DFT results

DFT-PBEsol gives the band of the Hf-O stretch of OH bonded to Hf and In (one mode per cell) at the reacting site after the step Hf-O-H* + InMe3 → Hf-O-InMe2* + CH4 (earlier: HfCl4 binds at O-H and loses Cl as HCl, then H2O replaces the grafted group's Cl with OH, releasing HCl (three times)) on hydroxylated α-cristobalite SiO<sub>2</sub>(101) (single silanols, 4.9 OH/nm²) (1.6 nm² supercell) (remark: not checked against measurements; noisy force constants; the product may have lower forms) an infrared intensity (per cell, field normal to the surface) of 18 km/mol.

rev-vdW-DF2 gives the reaction SiHCl3* → SiCl3* + H* on Si-terminated MnP-type RhSi(011) (axes b < a < c) precovered with 3.8 CH2CHCH2 per nm² (1.58 nm² surface supercell) (remark: this method missed its lab check on clean surfaces' barriers; the layer has a lower arrangement that the search missed; the layer rearranges into a higher form than its reference, and a lower one may exist; further bonds break past the saddle) an activation barrier from the adsorbed reactant of 0.55 eV.

ωB97M-V//r2SCAN+rVV10 predicts that the reaction Sn* + 4 F* + 3 CH3OH(g) → Sn vacancy + SnF(OCH3)3(g) + 3 HF(g) at a top Sn atom (originally bonded to 5 O and 1 F) on fluorinated rutile SnO<sub>2</sub>(110) surface with F coverage of 9.3 nm⁻² (surface unit cell of 1.29 nm²) (remark: r2SCAN+rVV10 missed its lab check on which materials etch; sensitive to the slab's thickness; the last uptake includes an O atom's return to its site) has an overall reaction energy per atom removed of 6.78 eV.

harmonic transition-state theory on rev-vdW-DF2 gives IrCl(CO)<sub>3</sub>(a) → IrCl(CO)<sub>2</sub>(a) + CO(a) on Ir(111) precovered with 5.8 × 10¹⁴ CH<sub>3</sub>/cm² (1.03 nm² surface supercell) (remark: this method missed its lab check on clean surfaces' barriers; the saddle has no imaginary mode on a rigid slab; the layer rearranges into a higher form than its reference, and a lower one may exist; may be too fast, as any rise to the separated fragments isn't counted) a log10 of the reaction probability per collision from the gas (300 °C, if the layer doesn't block it) of 0.0.